Cu adatom on Al/Cu-terminated D513 Cu2Al3(10-10), unreconstructed, termination with the lowest surface energy / PBEsol + transition-state theory with r²SCAN vibrations (remark: the same calculation in r2SCAN missed its lab check on pure metals' adatoms; its lowest form is Cu on Al's site plus Al adatom; a lower form of the defect may exist; this ideal face wouldn't be stable in equilibrium) / decimal logarithm of the defect diffusivity in cm²/s for surface migration along [010] at 300 °C -10.2 / log10 of the surface mass-transport diffusivity δD (cm³/s) at 100 °C along [010], stoichiometric crystal -26.5 / log10 of the surface mass-transport diffusivity δD (cm³/s) at 300 °C along [010], stoichiometric crystal -20.6 / log10 of the surface mass-transport diffusivity δD (cm³/s) at 400 °C along [010], stoichiometric crystal -19.0